DFT results

## MnAu$_{2}$Ga (space group No. 225), -1.2% strain applied along the [110] axis
r²SCAN+rVV10 results
remark: doubtful: the k-mesh, or the interpolation on it, may be too coarse
E(ε) − E(0): 0.447 meV per atom
uniaxial stress σ (positive in tension): -0.504 GPa

## pyrite-type SiN$_{2}$, -2% strain applied along the [111] axis
r²SCAN+D3(BJ) results
E(ε) − E(0): 8.283 meV per atom
uniaxial stress σ (positive in tension): -18.50 GPa